r²SCAN predicts that tetragonal Hf<sub>2</sub>Sb<sub>3</sub>Sn (No. 115) has a G of 45.3 GPa, an E of 117 GPa, a negative ratio of transverse to axial strain of 0.29, a volumetric mass density of 9.77 g/cm3, a bulk modulus of elasticity of 93.6 GPa and an A<sub>U</sub> of 1.3.